Calculated properties

When TmS (No. 225) is calculated with DFT-r2SCAN (remark: doubtful: the average over energy may be far from the value at the Fermi level itself, and can even change the other way), the density of states within about 0.2 eV of the Fermi energy is 2.693 states/eV per atom.
We ran DFT-r2SCAN on Nb2Te3 (P21/m) and found that its density of states within about 0.2 eV of the Fermi energy is 0.461 states/eV per atom.
We ran DFT-PBEsol on a film with its surfaces parallel to the (101̄0) planes of PdPt₂Sr₆ (about 13 Å thick (on the ordered crystal's own axes)) (remark: doubtful) and found that its density of states within about 0.2 eV of the Fermi energy is 0.459 states/eV per atom.
When a film with its surfaces parallel to the (100) planes of Ni₇Pd₅ (about 12 Å thick ({10-12} on the underlying hexagonal axes), with Pt for the outermost Pd) is calculated with DFT-PBEsol, the density of states within about 0.2 eV of the Fermi energy is 1.697 states/eV per atom, the spin polarization P close to the Fermi level is -75.78 % and the maximum local spin moment is 0.882 Bohr magnetons.
When an ultrathin sheet of MoNbS₄ (No. 59) (1 layer) is calculated with DFT (LDA), the density of states within about 0.2 eV of the Fermi energy is 0.509 states/eV per atom.
We ran r2SCAN+D3(BJ)-ATM on the (100) facet of SnPd₈As₂ (No. 2) (4.5 Å film) and found that its density of states within about 0.2 eV of the Fermi energy is 0.365 states/eV per atom.
We ran DFT-PBEsol on the (001) facet of AuMg₂Ba (No. 63) (8.4 Å film) and found that its density of states within about 0.2 eV of the Fermi energy is 0.577 states/eV per atom.
When the (110) surface of V2MoAu (P4/mmm) (4.4 Å film) is calculated with r2SCAN+D3(BJ)+SOC, the density of states within about 0.2 eV of the Fermi energy is 1.120 states/eV per atom.
We ran DFT-PBEsol on the (110) facet of V₃Se₄ (No. 12) (12.8 Å film) (remark: not the ground state) and found that its density of states within about 0.2 eV of the Fermi energy is 0.659 states/eV per atom, its spin polarization P close to the Fermi level is 27.90 % and its maximum local spin moment is 1.722 Bohr magnetons.
When Cu₅Ag (No. 65) is calculated with DFT-PBEsol, the density of states within about 0.2 eV of the Fermi energy is 0.295 states/eV per atom.
We ran DFT-PBEsol on the (10-10) surface of Fe6Ge2P (P-62m) (21.8 Å film) and found that its density of states within about 0.2 eV of the Fermi energy is 0.802 states/eV per atom, its spin polarization P close to the Fermi level is -68.20 % and its maximum local spin moment is 2.471 Bohr magnetons.
We ran r2SCAN+SOC on the (100) surface of BaRhIrSn2 (P4/nmm) (6.9 Å film) and found that its density of states within about 0.2 eV of the Fermi energy is 0.596 states/eV per atom.
When a film with its surfaces parallel to the (010) planes of ZnSc₃Mg (about 10 Å thick ({001} on the underlying tetragonal axes), with Lu for the outermost Sc) is calculated with DFT-HSE06, the density of states within about 0.2 eV of the Fermi energy is 0.529 states/eV per atom.
We ran DFT-PBEsol on the (010) facet of AlGa₂Sr₂ (No. 12) (9.2 Å film) and found that its density of states within about 0.2 eV of the Fermi energy is 0.705 states/eV per atom.
We ran DFT (LDA) on the (001) facet of NiMoB₂ (No. 62) (4.5 Å film) and found that its density of states within about 0.2 eV of the Fermi energy is 0.576 states/eV per atom.
When the (100) facet of Cu₅Ge (No. 12) (7.6 Å film) is calculated with DFT-HSE06 (remark: doubtful), the density of states within about 0.2 eV of the Fermi energy is 0.197 states/eV per atom.
When the (112̄0) facet of NbZr₃C₂N₂ (No. 166) (4.8 Å film) is calculated with DFT-r2SCAN, the density of states within about 0.2 eV of the Fermi energy is 0.414 states/eV per atom.
When the (100) facet of Sn₂InPdBa (No. 107) (9.7 Å film) is calculated with DFT (LDA), the density of states within about 0.2 eV of the Fermi energy is 0.599 states/eV per atom.
When a film with its surfaces parallel to the (010) planes of AgW₅ (about 14 Å thick ({100} on the underlying cubic axes), with Ta for the outermost W) is calculated with DFT-PBEsol, the density of states within about 0.2 eV of the Fermi energy is 1.166 states/eV per atom.
When the (010) facet of Hf₃Fe₂Si₄ (No. 12) (5.8 Å film) is calculated with DFT-PBEsol, the density of states within about 0.2 eV of the Fermi energy is 0.837 states/eV per atom, the spin polarization P close to the Fermi level is 2.58 % and the maximum local spin moment is 1.378 Bohr magnetons.
We ran DFT-HSE06 on Zr2Ti2CrN5 (I4/mmm) and found that its density of states within about 0.2 eV of the Fermi energy is 0.312 states/eV per atom, its spin polarization P close to the Fermi level is 5.58 % and its maximum local spin moment is 2.889 Bohr magnetons.
When the (110) facet of AgAuZr₂ (No. 99) (4.9 Å film) is calculated with optB88-vdW, the density of states within about 0.2 eV of the Fermi energy is 1.189 states/eV per atom.
When the (001) facet of ordered Sr₀.₇Ca₀.₃ (No. 2) (10.2 Å film) is calculated with DFT-HSE06, the density of states within about 0.2 eV of the Fermi energy is 1.075 states/eV per atom.
We ran DFT-HSE06 on the (100) surface of CaNi2Ga2 (I4/mmm) (6.1 Å film) and found that its density of states within about 0.2 eV of the Fermi energy is 0.355 states/eV per atom.
We ran DFT-r2SCAN on the (100) facet of PdRhSrP₂ (No. 119) (8.3 Å film) and found that its density of states within about 0.2 eV of the Fermi energy is 0.452 states/eV per atom.
When a (100) film of HfAgZn (about 8 Å thick (on the ordered crystal's own axes)) is calculated with vdW-DF2, the density of states within about 0.2 eV of the Fermi energy is 0.819 states/eV per atom.
We ran r2SCAN+rVV10 on the (110) facet of CuTi₃ (No. 123) (8.1 Å film) and found that its density of states within about 0.2 eV of the Fermi energy is 1.308 states/eV per atom.
When the (010) surface of NiCo2Se4 (C2/m) (8.9 Å film) is calculated with DFT-PBEsol, the density of states within about 0.2 eV of the Fermi energy is 0.686 states/eV per atom.
When the (010) surface of In2PSb (P21/m) (11.0 Å film) is calculated with DFT-HSE06, the density of states within about 0.2 eV of the Fermi energy is 0.300 states/eV per atom.
We ran DFT-r2SCAN on the (101̄1) facet of NiFe₄ (No. 166) (4.2 Å film) and found that its density of states within about 0.2 eV of the Fermi energy is 0.890 states/eV per atom, its spin polarization P close to the Fermi level is -66.60 % and its maximum local spin moment is 3.087 Bohr magnetons.
We ran DFT-HSE06 on the (100) surface of AgInBi (Immm) (6.2 Å film) (remark: doubtful) and found that its density of states within about 0.2 eV of the Fermi energy is 0.272 states/eV per atom.
We ran HISS on AlFeMnMoV (No. 160) and found that its density of states within about 0.2 eV of the Fermi energy is 0.425 states/eV per atom.